{"formula": "(11-20) RbLi2YCl6 surface", "sg": "R-3", "case": "13.0 Å thick layer", "xc": "DFT-PBEsol", "specific surface energy [J m-2]": 0.2}
{"formula": "(100) TiFe2Al5 surface", "sg": "I4/mmm", "case": "5.9 Å thick layer", "xc": "DFT-r2SCAN", "specific surface energy [J m-2]": 1.8}
{"formula": "(100) Zn6S5Se surface", "sg": "C2", "case": "11.5 Å thick layer", "xc": "HSE12", "remark": "doubtful: it includes the strain energy of another functional's geometry", "specific surface energy [J m-2]": 0.5}
{"formula": "(100) Ga4NPAs2 surface", "sg": "I-42m", "case": "10.6 Å thick layer", "xc": "DFT-r2SCAN", "specific surface energy [J m-2]": 1.3}
{"formula": "(101) V8W surface", "sg": "I4/mmm", "case": "5.7 Å thick layer", "xc": "MACE-MPA-0 (machine-learned potential)", "specific surface energy [J m-2]": 2.8}
{"formula": "(110) Cs2ScAgF6 surface", "sg": "Fm-3m", "case": "9.5 Å thick layer", "xc": "DFT-PBEsol", "specific surface energy [J m-2]": 0.3}
{"formula": "(100) Co3Pt3Ni2 surface", "sg": "Immm", "case": "9.1 Å thick layer", "xc": "DFT-HSE06", "remark": "doubtful: it includes the strain energy of another functional's geometry", "specific surface energy [J m-2]": 1.9}
{"formula": "(100) Pd5Ni7 surface", "sg": "C2/m", "case": "11.7 Å thick layer", "xc": "DFT-r2SCAN", "specific surface energy [J m-2]": 1.7}
{"formula": "MgNi3", "sg": "P63/mmc", "case": "(0001) surface, 8.2 Å film", "xc": "DFT (LDA)", "remark": "doubtful: it includes the strain energy of another functional's geometry", "specific surface energy [J m-2]": 2.0}
{"formula": "Mg2NiCu", "sg": "Fm-3m", "case": "(110) surface, 6.5 Å film", "xc": "r²SCAN+rVV10", "remark": "doubtful: it includes the strain energy of another functional's geometry", "specific surface energy [J m-2]": 1.4}
{"formula": "(11-20) B5PAs3Sb surface", "sg": "R3m", "case": "3.4 Å thick layer", "xc": "MS-PBEl", "remark": "doubtful: it includes the strain energy of another functional's geometry", "specific surface energy [J m-2]": 0.9}
{"formula": "(10-10) Hf5In surface", "sg": "P-62m", "case": "14.1 Å thick layer", "xc": "BEEF-vdW", "remark": "doubtful: it includes the strain energy of another functional's geometry", "specific surface energy [J m-2]": 2.2}